Simulation summary

Crystal	Space group	System	Method	Result
HfZr2CoNi2Al3	Amm2	+2% biaxial strain in the (001) plane	PBEsol+DMFT	largest long-lived d-shell local moment in the paramagnetic state 0.135 μB; maximum short-time (τ = 0) d-shell moment 1.363 μB; quasiparticle mass enhancement 1/Z 1.127
RhAl	P213	on the lattice of PdAl	PET-OMAD-S (machine-learned potential)	bulk modulus B 147 GPa